Crystal & Space group & Theory & Remark & Result \\
\hline
24R-SiC & - & r²SCAN & signs depend on the cell's orientation & SHG coefficient d$_{33}$ 11.1 pm/V; SHG coefficient d$_{31}$ -5.64 pm/V; SHG coefficient d$_{22}$ -1.97 pm/V \\
KYSiS$_4$ & #4 & r²SCAN & signs depend on the cell's orientation & SHG coefficient d$_{22}$ 4.69 pm/V; SHG coefficient d$_{23}$ -1.68 pm/V; SHG coefficient d$_{16}$ -1.50 pm/V; SHG coefficient d$_{14}$ 0.48 pm/V \\
C$_{10}$H$_{24}$BrN$_2$NaO$_5$ & #5 & r²SCAN & signs depend on the cell's orientation & SHG coefficient d$_{16}$ -0.37 pm/V; SHG coefficient d$_{23}$ 0.25 pm/V; SHG coefficient d$_{22}$ 0.10 pm/V; SHG coefficient d$_{14}$ -0.05 pm/V \\
LiNbO3-type ZnSnO3 & R3c & r²SCAN & signs depend on the cell's orientation & SHG coefficient d$_{31}$ 1.56 pm/V; SHG coefficient d$_{33}$ -0.78 pm/V; SHG coefficient d$_{22}$ 0.70 pm/V \\
Zn$_2$SiO$_4$ & #122 & r²SCAN & signs depend on the cell's orientation & SHG coefficient d$_{14}$ 0.22 pm/V \\
WTe2 & R3m & r²SCAN & signs depend on the cell's orientation & SHG coefficient d$_{33}$ -29.7 pm/V; SHG coefficient d$_{22}$ -28.1 pm/V; SHG coefficient d$_{31}$ -5.59 pm/V \\
alpha-Hg$_3$S$_2$Cl$_2$ & - & r²SCAN & signs depend on the cell's orientation & SHG coefficient d$_{14}$ -0.34 pm/V \\
β-GaO(OH) & - & r²SCAN & signs depend on the cell's orientation & SHG coefficient d$_{32}$ -0.91 pm/V; SHG coefficient d$_{31}$ 0.86 pm/V; SHG coefficient d$_{33}$ -0.19 pm/V \\